DFT results

Within r2SCAN+rVV10, Ba3Ge (space group Cmcm) is found to have a mass per unit volume of 4.40 g/cm3, a decomposition energy (negative if stable) of 53 meV atom⁻¹ and an E_coh of 3.13 eV/atom. Ag6Mg7Al4Se16 (space group I-43m) was studied in r2SCAN+rVV10, where its mass per unit volume equals 4.47 g/cm3 and its E_coh equals 3.63 eV/atom. SrLa2O4 (space group Pnma) was studied in DFT-r2SCAN, where its mass per unit volume equals 6.11 g/cm3, its decomposition energy (negative if stable) equals 43 meV atom⁻¹ and its E_coh equals 6.44 eV/atom. When AgNbO3 (phase not stated) is measured, the density is 6.8 g/cm³ (theoretical (X-ray) density). AgNbO3 (space group R3c) was studied in LAK, where its mass per unit volume equals 6.45 g/cm3. CdAl2O4 (space group Pnma) was studied in DFT-r2SCAN, where its mass per unit volume equals 5.82 g/cm3, its decomposition energy (negative if stable) equals 49 meV atom⁻¹ and its E_coh equals 5.48 eV/atom. Na3V5O12 (space group Ia-3d) was studied in r2SCAN+U, where its mass per unit volume equals 3.64 g/cm3 and its decomposition energy (negative if stable) equals -26 meV atom⁻¹. Ba3HfTa2S9 (space group P63/mmc) was studied in DFT-r2SCAN, where its mass per unit volume equals 5.71 g/cm3, its decomposition energy (negative if stable) equals 31 meV atom⁻¹ and its E_coh equals 5.53 eV/atom. Within DFT-r2SCAN, Cu3Mo3AsS3 (space group R-3) is found to have a mass per unit volume of 7.00 g/cm3, a decomposition energy (negative if stable) of 133 meV atom⁻¹ and an E_coh of 4.41 eV/atom. Experimentally, ScTe (hexagonal, P63/mmc) has a density of 5.65 g/cm³ (298 K). Within r2SCAN+rVV10, ScTe (space group P63/mmc) is found to have a mass per unit volume of 5.71 g/cm3, a decomposition energy (negative if stable) of 16 meV atom⁻¹, an E_coh of 4.71 eV/atom and an electronic DOS g(E_F) of 0.57 per eV per atom. Within DFT-r2SCAN, Sr18NiTi6Ge2O36 (space group Fmmm) is found to have a mass per unit volume of 5.24 g/cm3, a decomposition energy (negative if stable) of 11 meV atom⁻¹ and an E_coh of 5.86 eV/atom. TlHf3S6 (space group P-3m1) was studied in r2SCAN+rVV10, where its mass per unit volume equals 6.84 g/cm3, its decomposition energy (negative if stable) equals 0 meV atom⁻¹, its E_coh equals 5.72 eV/atom and its electronic DOS g(E_F) equals 0.25 per eV per atom. Bi8SiF6 (space group I4mm) was studied in DFT-r2SCAN, where its mass per unit volume equals 7.83 g/cm3, its decomposition energy (negative if stable) equals 136 meV atom⁻¹ and its E_coh equals 3.34 eV/atom. Measurements on HgIn2Se4 (tetragonal, I-4) find a density of 6.26 g/cm³. HgIn2Se4 (space group P-42m) was studied in r2SCAN+rVV10, where its mass per unit volume equals 6.19 g/cm3, its decomposition energy (negative if stable) equals -18 meV atom⁻¹ and its E_coh equals 2.98 eV/atom. Within DFT-r2SCAN, Hf4ZrAl3C7 (space group P3m1) is found to have a mass per unit volume of 8.77 g/cm3, a decomposition energy (negative if stable) of 87 meV atom⁻¹, an E_coh of 7.07 eV/atom and an electronic DOS g(E_F) of 0.12 per eV per atom. Within DFT-r2SCAN, Cs3PO4 (space group Pnma) is found to have a mass per unit volume of 4.63 g/cm3, a decomposition energy (negative if stable) of -178 meV atom⁻¹ and an E_coh of 4.45 eV/atom. Within DFT-r2SCAN, TbFe4As3 (space group C2/m) is found to have a mass per unit volume of 7.41 g/cm3, a decomposition energy (negative if stable) of 115 meV atom⁻¹ and an electronic DOS g(E_F) of 0.36 per eV per atom. Nb12ZnSb3 (space group Fm-3) was studied in revTPSS, where its mass per unit volume equals 8.97 g/cm3 and its electronic DOS g(E_F) equals 1.35 per eV per atom. Within r2SCAN+U, Cs2Ni2W3O12 (space group P213) is found to have a mass per unit volume of 5.91 g/cm3 and a decomposition energy (negative if stable) of 31 meV atom⁻¹. Hf3CN (space group Fddd) was studied in DFT-r2SCAN, where its mass per unit volume equals 12.98 g/cm3, its decomposition energy (negative if stable) equals 0 meV atom⁻¹, its E_coh equals 7.63 eV/atom and its electronic DOS g(E_F) equals 0.27 per eV per atom. MgGa2As2Te2S2 (space group P-3m1) was studied in r2SCAN+rVV10, where its mass per unit volume equals 4.64 g/cm3, its decomposition energy (negative if stable) equals 43 meV atom⁻¹, its E_coh equals 3.43 eV/atom and its electronic DOS g(E_F) equals 0.02 per eV per atom. LiGa2AlAs2Te2 (space group Pmc21) was studied in r2SCAN+rVV10, where its mass per unit volume equals 4.67 g/cm3, its decomposition energy (negative if stable) equals 39 meV atom⁻¹ and its E_coh equals 3.41 eV/atom. PbY4Ni3O14 (space group R-3m) was studied in r2SCAN+U, where its mass per unit volume equals 6.34 g/cm3. NaLiPbSnBi6 (space group P3m1) was studied in r2SCAN+rVV10, where its mass per unit volume equals 8.22 g/cm3, its decomposition energy (negative if stable) equals 42 meV atom⁻¹, its E_coh equals 2.58 eV/atom and its electronic DOS g(E_F) equals 0.18 per eV per atom. AgAuSb2Te4 (space group C2/c) was studied in DFT-r2SCAN, where its mass per unit volume equals 6.93 g/cm3, its decomposition energy (negative if stable) equals 12 meV atom⁻¹ and its E_coh equals 2.67 eV/atom.